Simulation summary

r²SCAN run on amorphous InGaZnO4 quenched at 3 K/ps, O atom (bonded to 2 In, 1 Ga and 1 Zn; 3.63 Å from the defect) at an O vacancy (charge 0; the missing O was bonded to 1 In, 1 Ga and 2 Zn; nearest metals In at 1.5 Å, Ga at 1.8 Å, Zn at 2.2 Å, Zn at 2.7 Å and Ga at 3.5 Å) (remark: such values missed their lab check; a learned potential made the glass; includes a lasting rearrangement of the glass) finished: ¹⁷O C_Q = 3.85 MHz, EFG asymmetry parameter η = 0.16